Simulation summary

r²SCAN+rVV10 predicts that NdCeO2Br2 (P4mm) has a site moments without the 4f moments of Nd (Ce) of 0.93 μB.